Calculated properties

the gas-phase dissociative ionization e⁻ + NEt2 → CH3CHNCH2CH3 + H⁺ + 2 e⁻ (parent molecule: diethylaminyl radical) was studied in ωB97M-V//ωB97X-D3(BJ) (remark: not checked against measurements), where its thermochemical reaction threshold ΔE(0 K) equals 14.72 eV.
the gas-phase dissociative electron attachment e⁻ + nPrOH → CH3CH2CHOH + H⁻ (parent molecule: 1-propanol) was studied in CCSD(T)//ωB97X-D3(BJ) (remark: not checked against measurements), where its thermochemical reaction threshold ΔE(0 K) equals 3.32 eV.
the gas-phase dissociative ionization e⁻ + SbH2(NHMe) → SbH2 + NHMe⁺ (rearranged) + 2 e⁻ was studied in CCSD(T)//ωB97X-D3(BJ) (remark: not checked against measurements), where its thermochemical reaction threshold ΔE(0 K) equals 8.28 eV.
the gas-phase dissociative ionization e⁻ + SO2F2 → SO2F⁺ + F + 2 e⁻ was studied in PBE0-D3(BJ)//ωB97X-D3(BJ) (remark: not checked against measurements), where its thermochemical reaction threshold ΔE(0 K) equals 15.11 eV.
Within ωB97M-V//ωB97X-D3(BJ), the SiHF2⁺ + I + 2e⁻ channel in electron ionization of gaseous SiHF2I (remark: not checked against measurements) is found to have a thermochemical reaction threshold ΔE(0 K) of 11.60 eV.
Within r²SCAN-D4//ωB97X-D3(BJ), the gas-phase ion-pair formation e⁻ + CuH(dmap) → Cu(dmap)⁺ + H⁻ + e⁻ (dmap: 1-dimethylamino-2-propoxo) (remark: not checked against measurements) is found to have a thermochemical reaction threshold ΔE(0 K) of 8.65 eV.
Within CCSD(T)//ωB97X-D3(BJ), the reaction CHF2Br(g) + e⁻ → CHF2(g) + Br⁻(g) (remark: not checked against measurements) is found to have a thermochemical reaction threshold ΔE(0 K) of -0.33 eV.
Within CCSD(T)//ωB97X-D3(BJ), gas-phase negative ion formation via e⁻ + MgBr(NH2) → Mg(NH2)⁻ + Br (remark: not checked against measurements) is found to have a thermochemical reaction threshold ΔE(0 K) of 3.14 eV.
the gas-phase ion-pair formation e⁻ + Bi(NMe2) → Bi⁺ + NMe2⁻ + e⁻ was studied in B2GP-PLYP-D3(BJ)//ωB97X-D3(BJ) (remark: not checked against measurements; a ground state's spin is unsure; an atom's spin-orbit lowering may be too small), where its thermochemical reaction threshold ΔE(0 K) equals 8.38 eV.
Within r²SCAN-D4//ωB97X-D3(BJ), the gas-phase dissociative electron attachment e⁻ + SiH3(OPh) → SiH3 + OPh⁻ (remark: not checked against measurements) is found to have a thermochemical reaction threshold ΔE(0 K) of 1.47 eV.
Within CCSD(T)//ωB97X-D3(BJ), the SeI⁺ + I + 2e⁻ channel in electron ionization of gaseous SeI2 (remark: not checked against measurements) is found to have a thermochemical reaction threshold ΔE(0 K) of 10.23 eV.
S⁻ formation from gaseous TaS2 by electron-induced ion-pair dissociation, leaving TaS⁺ was studied in B2GP-PLYP-D3(BJ)//ωB97X-D3(BJ) (remark: not checked against measurements; a ground state's spin is unsure), where its thermochemical reaction threshold ΔE(0 K) equals 10.85 eV.
Within PBE0-D3(BJ)//ωB97X-D3(BJ), the gas-phase ion-pair formation e⁻ + Cu(acac)(C2H4) → Cu(C2H4)⁺ + acac⁻ + e⁻ (acac: acetylacetonato) (remark: not checked against measurements) is found to have a thermochemical reaction threshold ΔE(0 K) of 7.91 eV.
the gas-phase dissociative electron attachment e⁻ + GeMe2F → GeMeF + CH3⁻ was studied in PBE0-D3(BJ)//ωB97X-D3(BJ) (remark: not checked against measurements), where its thermochemical reaction threshold ΔE(0 K) equals 1.78 eV.
Within B2GP-PLYP-D3(BJ)//ωB97X-D3(BJ), e + Al(CF3)Cl2 → CF3 + AlCl2+ + 2e (dissociative ionization, gas phase) (remark: not checked against measurements) is found to have a thermochemical reaction threshold ΔE(0 K) of 11.00 eV.
Within ωB97M-V//ωB97X-D3(BJ), the gas-phase ion-pair formation e⁻ + C2H2 → CH⁺ + CH⁻ + e⁻ (parent molecule: acetylene) (remark: not checked against measurements) is found to have a thermochemical reaction threshold ΔE(0 K) of 19.24 eV.
the gas-phase dissociative electron attachment e⁻ + TiF2(NMe2) → TiF(NMe2) + F⁻ was studied in CCSD(T)//ωB97X-D3(BJ) (remark: not checked against measurements), where its thermochemical reaction threshold ΔE(0 K) equals 3.36 eV.
the gas-phase dissociative ionization e⁻ + WF2Cl4 → WF2Cl3 + Cl⁺ + 2 e⁻ was studied in ωB97M-V//ωB97X-D3(BJ) (remark: not checked against measurements), where its thermochemical reaction threshold ΔE(0 K) equals 15.17 eV.
Within CCSD(T)//ωB97X-D3(BJ), H⁻ formation from gaseous CH2OH by electron-induced ion-pair dissociation, leaving HCHO⁺ (parent molecule: hydroxymethyl radical) (remark: not checked against measurements) is found to have a thermochemical reaction threshold ΔE(0 K) of 11.34 eV.
Within PBE0-D3(BJ)//ωB97X-D3(BJ), the gas-phase ion-pair formation e⁻ + InCl3(OMe2) → InCl3⁻ + Me2O⁺ + e⁻ (remark: not checked against measurements) is found to have a thermochemical reaction threshold ΔE(0 K) of 8.11 eV.
the gas-phase ion-pair formation e⁻ + CH2(SiMe3)2 → (CH3)2SiCH2Si(CH3)3⁺ (rearranged) + CH3⁻ + e⁻ (parent molecule: bis(trimethylsilyl)methane) was studied in r²SCAN-D4//ωB97X-D3(BJ) (remark: not checked against measurements), where its thermochemical reaction threshold ΔE(0 K) equals 9.46 eV.
the gas-phase dissociative ionization e⁻ + GaBr3(thf) → GaBr2(thf)⁺ + Br + 2 e⁻ (thf: tetrahydrofuran) was studied in B2GP-PLYP-D3(BJ)//ωB97X-D3(BJ) (remark: not checked against measurements), where its thermochemical reaction threshold ΔE(0 K) equals 10.00 eV.
Within B2GP-PLYP-D3(BJ)//ωB97X-D3(BJ), the gas-phase dissociative electron attachment e⁻ + Te(SiMe3)Cl → Te(SiMe3)⁻ + Cl (remark: not checked against measurements) is found to have a thermochemical reaction threshold ΔE(0 K) of 0.42 eV.
the gas-phase ion-pair formation e⁻ + NbBr3 → NbBr2⁺ + Br⁻ + e⁻ was studied in PBE0-D3(BJ)//ωB97X-D3(BJ) (remark: not checked against measurements), where its thermochemical reaction threshold ΔE(0 K) equals 8.29 eV.
Within r²SCAN-D4//ωB97X-D3(BJ), the gas-phase dissociative ionization e⁻ + EtSH → C2H5 + SH⁺ + 2 e⁻ (parent molecule: ethanethiol) (remark: not checked against measurements) is found to have a thermochemical reaction threshold ΔE(0 K) of 13.25 eV.
the gas-phase dissociative ionization e⁻ + SnCl4(OMe2) → SnCl4⁺ + Me2O + 2 e⁻ was studied in PBE0-D3(BJ)//ωB97X-D3(BJ) (remark: not checked against measurements), where its thermochemical reaction threshold ΔE(0 K) equals 11.40 eV.
Within CCSD(T)//ωB97X-D3(BJ), the gas-phase ion-pair formation e⁻ + YMe → Y⁺ + CH3⁻ + e⁻ (remark: not checked against measurements; a ground state's spin is unsure) is found to have a thermochemical reaction threshold ΔE(0 K) of 8.94 eV.
the gas-phase dissociative electron attachment e⁻ + TaCpCl4 → TaCl4⁻ + Cp was studied in r²SCAN-D4//ωB97X-D3(BJ) (remark: not checked against measurements; a ground state's spin is unsure), where its thermochemical reaction threshold ΔE(0 K) equals 1.04 eV.
Within CCSD(T)//ωB97X-D3(BJ), the gas-phase ion-pair formation e⁻ + InMe2(NCO) → InMe(NCO)⁺ + CH3⁻ + e⁻ (remark: not checked against measurements) is found to have a thermochemical reaction threshold ΔE(0 K) of 9.63 eV.
the MnBr⁻ + CO channel of dissociative attachment to MnBr(CO) in the gas phase was studied in B2GP-PLYP-D3(BJ)//ωB97X-D3(BJ) (remark: not checked against measurements; spin-contaminated), where its thermochemical reaction threshold ΔE(0 K) equals -1.15 eV.
the gas-phase dissociative electron attachment e⁻ + GeCl3(NHtBu) → GeCl3 + NHtBu⁻ was studied in ωB97M-V//ωB97X-D3(BJ) (remark: not checked against measurements), where its thermochemical reaction threshold ΔE(0 K) equals 2.64 eV.
the gas-phase dissociative ionization e⁻ + Ru(allyl)I(CO)2 → Ru(allyl)I(CO)⁺ + CO + 2 e⁻ was studied in PBE0-D3(BJ)//ωB97X-D3(BJ) (remark: not checked against measurements), where its thermochemical reaction threshold ΔE(0 K) equals 9.36 eV.